Computed values

YSc6N7 in Immm, neutral V_Sc (site 2 of 3), 28 atoms per supercell by HSE06 -> calculated max. energy gap near E_F 1.391 eV, calculated gap between the highest occupied and lowest unoccupied levels 0.000 eV
Ba2PN3 in P-1 by DD-r²SCANH+SOC -> calculated max. energy gap near E_F 3.499 eV, calculated gap between the highest occupied and lowest unoccupied levels 3.499 eV
Sc2VAlO6 in R3, N_O (site 2 of 2), 4.17% N-doped by HSE06 -> calculated max. energy gap near E_F 3.008 eV, calculated gap between the highest occupied and lowest unoccupied levels 3.008 eV, total spin moment m_s of the cell 7 μ_B, largest on-site spin moment 1.614 μ_B
ZrHgS2 in R-3m by LC-ωPBE -> calculated max. energy gap near E_F 4.019 eV, calculated gap between the highest occupied and lowest unoccupied levels 4.019 eV